{"compound": "MgCN2", "space_group": "I-42d", "system": "(110) surface, 15.8 Å film", "method": "rev-vdW-DF2", "remark": "doubtful: the cells may differ in a second way, such as a distortion that only some of them made, so their differences needn't come from the stated change", "ionization energy [eV]": 6.54}
{"compound": "ZrSi2 (zirconium disilicide)", "space_group": "C2/c", "system": "In substituting for Si (InSi) (next to 4 Si and 4 Zr), 1 out of 20", "method": "DFT-PBEsol", "density of states within about 0.4 eV of the Fermi level [states/eV per atom]": 0.227}
{"compound": "NbGe2 (niobium digermanide)", "space_group": "P3212", "system": "Mg substituting for Ge (MgGe), 1 out of 18", "method": "DFT-r2SCAN", "lattice constant a [Å]": 4.984, "lattice constant c [Å]": 6.816, "mean distance from the doped site to its 10 nearest neighbours [Å]": 2.830, "change in volume per atom [%]": 0.766}
{"compound": "Ti6NbBi", "space_group": "Amm2", "system": "Ag substituting for Bi (AgBi), 1 out of 4", "method": "DFT-r2SCAN", "substitution energy [eV]": 1.01}